crystal, symmetry, system, method, remark, result
Hf0.5Zr0.5O2:Ti (6.25 cat%) in the monoclinic P21/c phase, -, "polar-phase (001) in-plane lattice, ε∥ = +1%, this phase in its lowest-energy epitaxial orientation, single quasirandom Hf15Zr15Ti2O64 supercell", LDA, not checked against measurements, "energy difference from the polar Pca2_1 film, E − E_film(Pca2_1) -47.3 meV per formula unit"
AlH3Cl* + TaCl4* -> TaHCl4* + AlH2Cl* on Al-terminated Al3Ta (110), -, -, RPBE//rev-vdW-DF2, this method puts whole depositions too far uphill; the program warned about an electronic state, "reaction energy E_rxn, non-interacting separate adsorbates 0.05 eV"
β-phase Si3N4(0001) covered by 6.0 OH and 6.0 NH per nm², -, "reaction Ru(tmm)(CO)3 → Ru(tmm)(CO)2* + CO (Ru(tmm)(CO)3 = tricarbonyl(trimethylenemethane)ruthenium) at a full inhibitor layer of (dimethylamino)trimethylsilane (bound by SiMe3(NMe2) + H* → SiC3H9* + C2H7N; 2.0 per nm²), less one molecule per cell,, 10 Pa gas pressure, 1.50 nm² cell", transition-state theory on rev-vdW-DF2//r2SCAN+rVV10, not checked against measurements; an unconfirmed saddle; the slab has a lower form; with estimated vibrations, "lg(r_net / s⁻¹) per site, competing pathways excluded, T = 150 °C -13.7; lg(r_net / s⁻¹) per site, competing pathways excluded, T = 250 °C -11.1; lg(r_net / s⁻¹) per site, competing pathways excluded, T = 350 °C -9.3"
monoclinic ZrO2, P2_1/c, "Ge replacing Zr, spin state with total moment 0 μB for defect charge 0 and 1 μB for defect charge -1", HISS + one-dimensional multiphonon theory with HSE06 coupling, "one charge is never the lowest (negative U); from an extrapolated curve; near or past the s-wave limit, so it only shows fast capture; such values missed their lab check badly, and real capture can be far faster", "direct non-radiative multiphonon capture cross-section for electrons at 300 K, defect initially in charge state 0 4.4e-15 cm²"
gas-phase silylation reaction MoOCl4 + SiHCl3 → MoO(SiCl3)Cl3 + HCl, -, -, PW6B95-D3(BJ)//ωB97X-D3(BJ) (ωB97X-V for some structures), not checked against measurements, "ΔH‡ (298 K, singlet path, vs. separated reactants) 128.6 kJ/mol"
"Sr–Tc pair (neutral atoms, isolated)", -, "lowest-energy electronic solution found, head-on encounter, energy as ECM", scalar-relativistic ωB97M-V, not checked against measurements, minimum internuclear distance at a collision energy of 1000 eV 0.656 Å; minimum internuclear distance at a collision energy of 3000 eV 0.4676 Å
BAs, F-43m, "Ge substituting for B at the (111) coherent twin boundary, rotational twin, +1 charge state, energy zero at its bulk site on the lower-energy side of the polar interface", PBEsol on rescaled r2SCAN geometries (VASP), not checked against measurements; uncertain by about 0.005 eV from the potential step across the fault, "E_site (hexagonal stacking, 1.1 Å from the fault midplane toward the anion face) -0.083 eV; segregation energy in a cubic-stacked layer 1.7 Å from the fault centre towards the cation face -0.001 eV"
"Co(0001), with a full layer of H in fcc hollows", -, "HfCl4 adsorbed, 0.84 nm² cell", transition-state theory on r2SCAN+rVV10, not checked against measurements; another reaction may be faster, Arrhenius E_des for intact molecular desorption at 250 °C 0.37 eV; log10 of the desorption prefactor of the molecularly adsorbed species in s⁻¹ at 250 °C 16.1; common logarithm of k_des in s⁻¹ for the molecularly adsorbed species leaving intact at 150 °C 11.6; common logarithm of k_des in s⁻¹ for the molecularly adsorbed species leaving intact at 250 °C 12.5; common logarithm of k_des in s⁻¹ for the molecularly adsorbed species leaving intact at 350 °C 13.1
gas-phase dissociative electron attachment e⁻ + ScMe3 → ScMe2⁻ + CH3, -, -, ωB97M-V//ωB97X-D3(BJ), not checked against measurements, thermodynamic threshold (T = 0 K) 2.20 eV
self-trapped holes (a peroxide at charge +2) in amorphous InGaZnO4 of low density (5.53 g/cm³), -, "on atoms within a few Å of an O site at the top of the valence band, originally bonded to Ga at 2.00 Å, Zn at 2.06 Å, In at 2.08 Å, In at 2.16 Å, Fermi level at the conduction band minimum, against the perfect film", DD-PBE0, "a learned potential made the glass; not checked against measurements, and a related check on crystals missed; a single hole may be bound too weakly; one site in one model; includes a lasting rearrangement of the glass; a lower form of another sort isn't counted", formation energy of the defect in the +1 charge state 2.46 eV
the reaction CH3CH(CH3)NCHCHNC(CH2)CH3* → CH3CH(CH3)NCHCNC(CH2)CH3* + H* on Ni-terminated δ-Ni2Si(100) (axes b < a < c), -, -, RPBE//rev-vdW-DF2, not checked against measurements, "reaction energy E_rxn, non-interacting separate adsorbates -0.32 eV"
Ta2N, P-3m1, "random vacancies on the Ta sublattice, 3.0 defects per 100 lattice sites, i.e. 5% of the Ta sublattice", PBEsol, -, density of states at the Fermi level 0.40 states/(eV atom)
bare monoclinic ZrO2(-111), -, "reaction Zr(Me2amd)* + H(Me2amd)(g) → Zr(Me2amd)2* + H* (on O) (Me2amd = N,N'-dimethylacetamidinate) at a top Zr atom (originally bonded to 6 O), 1.33 nm² cell", r2SCAN+rVV10, not checked against measurements; a state may be metastable, energy change on ligand uptake -0.91 eV
Ta40W35Si25 (amorphous), -, "spin polarization off, neighbour list from summed covalent radii with a 0.45 Å margin", r2SCAN, a learned potential made the glass, average number of Si atoms in the first coordination shell of W 2.53; average number of Ta atoms in the first coordination shell of W 6.26; W-W partial coordination number 4.27
the reaction CH3OH* → CH3* + OH* on Ru(0001) precovered with 1.3 (EtCp) per nm², -, 1.59 nm² cell, r2SCAN+rVV10//rev-vdW-DF2, "the same calculation in rev-vdW-DF2 missed its lab check on clean surfaces' barriers; only an estimate, as no saddle converged", reaction barrier measured from the adsorbed reactant 1.39 eV; reverse activation energy relative to the separately adsorbed products 2.40 eV; transition-state energy relative to the gas-phase reactant 0.59 eV
the aqueous equilibrium [Au(NH3)3(H2O)]³⁺ ⇌ [Au(NH3)3(OH)]²⁺ + H⁺, -, -, ωB97M-V/SMD//B3LYP-D4 with no outer waters and a literature proton hydration energy, this method missed its lab check; the method's mean absolute error on like measurements is 4.1 log units, pKa value at 25 °C -11.2; ΔG° of reaction at 25 °C -63.9 kJ/mol
parallel-plate capacitor of wurtzite-type AlN(0001) with both Pt(111) plates grounded, -, "12-cation-plane slab, fcc Pt epitaxially strained to the slab, atomically abrupt contacts, no domain walls", r2SCAN+rVV10, not checked against measurements, "minimum in-plane principal strain applied to the electrode to match the film (positive for tension) -3.5 %; electrode ε1 (higher principal value, matched to film, tensile +) -3.5 %"
an isolated pair of neutral Mo and In atoms, -, "lowest electronic state found, relative to the separate atoms", scalar-relativistic PBE0, not checked against measurements, pair potential V(r) at r = 0.8 Å 585.2 eV; pair potential V(r) at r = 0.9 Å 357.2 eV; pair potential V(r) at r = 1 Å 227.5 eV; pair potential V(r) at r = 1.1 Å 149.8 eV; pair potential V(r) at r = 1.2 Å 100.5 eV; pair potential V(r) at r = 1.3 Å 68.08 eV
Sn_S point defect in suspended monolayer 1T-HfS2, -, -, HSE06, such values missed their lab check, trap level Et − Ev (-1/-2) 2.61 eV; trap depth Ec − Et (-1/-2) -0.43 eV; charge-state transition energy E(-1/-2) on the absolute vacuum scale -4.45 eV
one indium atom on a suspended hexagonal BN single layer with one boron monovacancy, -, "adsorbed state, 71-atom supercell of the sheet", r2SCAN+rVV10, -, highest occupied level relative to vacuum on the atom side -5.54 eV; ε_LUMO relative to E_vac on the atom's side -3.50 eV
amorphous Ga-Zn mixed oxide with a molar Ga-to-Zn ratio of 1:2, -, "Zn atom (bonded to 4 O; 3.48 Å from the defect) at an O vacancy (charge +2; the missing O was bonded to 2 Ga and 2 Zn; nearest metals Zn at 1.6 Å, Zn at 2.1 Å, Ga at 2.4 Å, Ga at 2.9 Å and Zn at 3.1 Å)", LAK on r2SCAN geometries, such values missed their lab check; a learned potential made the glass; includes a lasting rearrangement of the glass, C_Q(⁶⁷Zn) 29.2 MHz
gas-phase dissociative ionization e⁻ + InH(NMe3) → In(NMe3)⁺ + H + 2 e⁻, -, -, r2SCAN-D4//ωB97X-D3(BJ), not checked against measurements, thermodynamic threshold (T = 0 K) 7.40 eV
Si, -, "Bi at a substitutional site neighboring S at a substitutional site, charge +1, atom: Si with 1 S at 2.30 Å and 3 Si at 2.34 to 2.37 Å, 2.3 Å from the defect", PBEsol ΔSCF on r2SCAN geometries, such values missed their lab check; one k-point can split like atoms by about 0.3 eV; the frozen core may make Si's shifts 10 to 20% too large, Si 2p core-level shift relative to the perfect crystal 1.02 eV
gas-phase reaction TaF5(OMe2) → TaF5 + Me2O, -, -, a collision-limit estimate on ωB97M-V//PBE0-D3(BJ), not checked against measurements, log10 of the upper limit to the high-pressure-limit rate constant (s⁻¹) at 200 °C 5.7; log10 of the upper limit to the high-pressure-limit rate constant (s⁻¹) at 300 °C 7.8; log10 of the upper limit to the high-pressure-limit rate constant (s⁻¹) at 400 °C 9.2
bare W(110) surface, -, "reaction C4H9* + H2 → C4H10 + H* at a full inhibitor layer of butanethiol (bound by BuSH → C4H9* + S* + ½ H2; 2.7 per nm²), A = 1.48 nm² per cell", rev-vdW-DF2//r2SCAN+rVV10, r2SCAN+rVV10 missed its lab check on layers' densities and losses; a higher saddle may lie on the way, activation barrier relative to the adsorbed state 0.16 eV; ETS relative to the separated reactants 0.08 eV; maximum activation energy from any minimum along the reaction path 1.04 eV
Al(C2H5)2Br* dissociation into Al(C2H5)Br* and C2H5* on the Al/Sc-terminated Al3Sc(111) surface, -, -, rev-vdW-DF2, this method missed its lab check, reaction barrier measured from the adsorbed reactant 0.51 eV; transition-state energy relative to the gas-phase reactant -1.23 eV
first intermediate in the aqueous cleavage of the Si-N bond of SiF3-NHSiH3 (a cluster model of silicon nitride) by HF2⁻ with NH4⁺, -, "3 further explicit waters, etchant at 1 mol/L, its parts already together, associative path; at this point: adduct", ωB97M-V/SMD//B3LYP-D4, -, WBI of the Si–N bond to the leaving group 0.75; net atomic charge of the silicon centre from intrinsic atomic orbitals 2.00 e; IAO charge on the leaving N -1.19 e
O vacancy near the amorphous HfO2/amorphous InGa3Zn2O8 interface, -, "1.4 Å into the amorphous InGa3Zn2O8 from interface 1, total charge +1, reaction: H in the O vacancy → the vacancy + H on a nearby anion", HISS, one path at one site in one model; not checked against measurements, "Ea,fwd 1.01 eV; barrier height for the reverse reaction 1.47 eV; ΔE = E_final − E_initial -0.46 eV"
gaseous Y(MeCp), -, name: (methylcyclopentadienyl)yttrium, r2SCAN-D4//ωB97X-D3(BJ), a ground state's spin is unsure, triplet energy relative to the singlet (without ZPE) -0.20 eV
a-SiO2 (F coverage: 4.1 nm⁻²), -, "reaction F* + BuSH → SBu* + HF (BuSH = butanethiol), 10 Pa gas pressure, 1.45 nm² cell", transition-state theory on rev-vdW-DF2//r2SCAN+rVV10, this method missed its lab check on sticking probabilities; one patch of a glass that a learned potential made; the slab has a lower form; with estimated vibrations, "kB T² d ln k/dT for the reaction from the adsorbed state at 250 °C 1.58 eV; log10(k/s⁻¹) from the adsorbed state at 250 °C -2.8; log10 kr (reverse reaction, kr in s⁻¹) at 250 °C 5.0; log10 of the reaction probability per impingement at T = 250 °C -15.5"
surface reaction SiCl3I(ads) → SiCl3(ads) + I(ads) on ScSi(010) with mixed Sc/Si termination (c < a < b), -, -, RPBE//rev-vdW-DF2, "it probably has a faster way to split; no saddle, as the path falls straight to the products; a reactant or product has no intact minimum", "highest energy on the proposed pathway, relative to the vapor-phase reactant -2.13 eV"
Ru2Al3, I4/mmm, N in an interstitial position, PBEsol + defect scattering theory, not checked against measurements, Tr(Δρ0)/(3c) (c → 0) 39.5 μΩ cm per at.%